Simulation summary

HgNiS2 [#12]
functional: r2SCAN+rVV10
density: 6.96 g/cm³
energy above competing phases: 50 meV/atom
cohesive energy: 3.28 eV/atom

Na3TiOF5 [P21]
functional: r²SCAN
shear modulus: 27 GPa
Young's modulus: 69 GPa